Q: What does HSE03 give for the (110) surface of Mg2ZnN2 in I4/mmm (6.6 Å film) (remark: doubtful: it includes the strain energy of another functional's geometry)?
A: The surface energy is 0.61 J/m2.

Q: What does r2SCAN+rVV10 give for the (10-10) surface of Mo3Co3Al2 in R32 (6.0 Å film) (remark: doubtful: it includes the strain energy of another functional's geometry)?
A: The surface energy is 2.70 J/m2.

Q: What does r²SCAN give for the (110) surface of Y3Cu in P4/mmm, no. 123 (4.9 Å slab)?
A: The surface energy is 0.95 J/m2.

Task: estimate the PBEsol result for the (010) surface of Pd2B in Pnnm, no. 58 (5.1 Å slab).
Answer: surface energy 1.91 J/m2

Q: What does r2SCAN+D4 give for the (001) surface of Ca2MgO3 in Immm, no. 71 (19.5 Å slab)?
A: The surface energy is 1.70 J/m2.

Q: What does r2SCAN+D3(BJ)+SOC give for the (100) surface of AgAl in P4/nmm, no. 129 (7.1 Å slab) (remark: doubtful: it includes the strain energy of another functional's geometry)?
A: The surface energy is 1.35 J/m2.

Task: estimate the HISS result for the (110) surface of TaNbMoMn in P4mm, no. 99 (11.0 Å slab) (remark: doubtful: it includes the strain energy of another functional's geometry).
Answer: surface energy 3.23 J/m2

Q: What does r²SCAN give for the (10-10) surface of Ga3N2P in P31m, no. 157 (10.2 Å slab)?
A: The surface energy is 0.61 J/m2.

Q: What does SevenNet-l3i5 (machine-learned potential) give for the (110) surface of CsCl-type zirconium cobalt (13.3 Å slab) (remark: not the ground state)?
A: The surface energy is 1.22 J/m2.

Q: What does HSE06 give for the (100) surface of MnCu4S5 in I-4, no. 82 (4.0 Å slab) (remark: doubtful: it includes the strain energy of another functional's geometry)?
A: The surface energy is 0.33 J/m2.

Q: What does PET-OMat-S (machine-learned potential) give for the (11-20) surface of CoPt2Cu in R-3m (13.4 Å film)?
A: The surface energy is 1.99 J/m2.

Q: What does r²SCAN give for the (010) surface of Sc7Co2Se2 in Imm2, no. 44 (6.9 Å slab)?
A: The surface energy is 1.93 J/m2.

Task: estimate the r²SCAN result for the (001) surface of Li4SeO5 in C2/c (11.6 Å film).
Answer: surface energy 0.71 J/m2

Q: What does r²SCAN give for the (010) surface of Sr5Si4 in C2/m (9.6 Å film)?
A: The surface energy is 0.89 J/m2.

Task: estimate the PBEsol result for the (110) surface of Y6AsN2S2 in C2/m (10.6 Å film).
Answer: surface energy 1.17 J/m2

Task: estimate the PBEsol+D3(BJ) result for the (010) surface of InAlTe3 in P21/c (12.2 Å film) (remark: doubtful: it includes the strain energy of another functional's geometry).
Answer: surface energy 0.46 J/m2

Q: What does HSE06 give for the (110) surface of SrScCuTe3 in Cmcm, no. 63 (12.1 Å slab)?
A: The surface energy is 0.49 J/m2.

Task: estimate the PET-MAD-S 1.6+D3(BJ) (machine-learned potential) result for the (100) surface of HgTl4S2 in P-1, no. 2 (3.9 Å slab).
Answer: surface energy 0.29 J/m2

Task: estimate the r²SCAN result for the (110) surface of Ba2PN3 in Cmcm, no. 63 (5.5 Å slab).
Answer: surface energy 0.85 J/m2

Q: What does PET-MAD-S 1.6 (machine-learned potential) give for the (010) surface of ordered In0.6Al0.4P0.6Sb0.4 in Cm, no. 8 (6.3 Å slab)?
A: The surface energy is 0.66 J/m2.

Task: estimate the HSE06 result for the (110) surface of Ag3Cu7 in Pmmm, no. 47 (6.1 Å slab) (remark: doubtful: it includes the strain energy of another functional's geometry).
Answer: surface energy 1.16 J/m2

Q: What does r²SCAN give for the (11-20) surface of Ru2CoCu in P-6m2, no. 187 (7.8 Å slab)?
A: The surface energy is 2.45 J/m2.

Task: estimate the HSE06 result for the (0001) surface of calcium iridate (CaIrO3) in R-3, no. 148 (19.4 Å slab) (remark: doubtful: it includes the strain energy of another functional's geometry).
Answer: surface energy 0.68 J/m2

Task: estimate the CHGNet 0.3.0 (machine-learned potential) result for the (11-20) surface of CoOsF6 in R-3, no. 148 (5.2 Å slab).
Answer: surface energy 0.67 J/m2